First-principles data

Crystal  Case  Theory  Remark  Result
reaction Mo(N(CH3)2)2* + O* → Mo(CH3NCH2)(N(CH3)2)* + OH* on Mo(110)  -  RPBE//rev-vdW-DF2  this method puts whole depositions too far uphill  ΔE of reaction with adsorbates at infinite separation 0.56 eV
elementary step CH3CHNHCH3* + * → CH3CNHCH3* + H* on Rh(111)  -  rev-vdW-DF2  not checked against measurements  ΔE of reaction with adsorbates at infinite separation -0.20 eV
CH3C(C)CH* + O* -> CH3C(C)C* + OH* on Ru (0001)  -  RPBE//rev-vdW-DF2  not checked against measurements  ΔE of reaction with adsorbates at infinite separation 0.81 eV
methylated amorphous SiO2 with 2.8 × 10¹⁴ Si-CH3/cm² and 1.4 × 10¹⁴ OH/cm² (SiOCH model)  reaction O-H* + Ru(EtCp)2 → O-Ru(EtCp)* + EtCpH (Ru(EtCp)2 = bis(ethylcyclopentadienyl)ruthenium) at a full inhibitor layer of bis(dimethylamino)dimethylsilane (bound by SiMe2(NMe2)2 + H* → SiC4H12N* + C2H7N; 0.7 per nm²), slab cell with a surface area of 1.45 nm²  rev-vdW-DF2//r2SCAN+rVV10  not checked against measurements; one patch of a glass that a learned potential made; the slab may have a lower form  reaction energy with the products still adsorbed, referenced to the separated reactants 0.96 eV; ΔE_rxn (separated reactants → separated products) 2.39 eV
the reaction AlH2(N(CH3)3)* → AlH(N(CH3)3)* + H* on Cu(111)  -  RPBE//rev-vdW-DF2  this method puts whole depositions too far uphill  ΔE of reaction with adsorbates at infinite separation -0.07 eV
clean TiN (100) facet  reaction tBuCOOH → O2CtBu* + H* (by O-H scission, with the H going to the surface's N; tBuCOOH = pivalic acid), slab cell with a surface area of 1.16 nm²  rev-vdW-DF2//r2SCAN+rVV10  not checked against measurements  reaction energy with the products still adsorbed, referenced to the separated reactants -1.69 eV
dimer-reconstructed Si(100)-(2×1) surface with each dimer atom capped by one H  etch step (*Si)2(*SiH)SiH + H(g) → (*Si)(*SiH)SiH2 + *Si• (H• breaking the Si-Si back bond), A = 1.18 nm² per surface cell  rev-vdW-DF2//r2SCAN+rVV10  not checked against measurements  reaction energy relative to the separated reactants -1.07 eV
H2(ads) → 2 H(ads) on Ir(111) with 23.3 preadsorbed B atoms per nm²  lateral cell area: 1.03 nm²  r2SCAN+rVV10//rev-vdW-DF2  not checked against measurements; the search may have missed a lower arrangement of the layer  ΔE of reaction with adsorbates at infinite separation -1.35 eV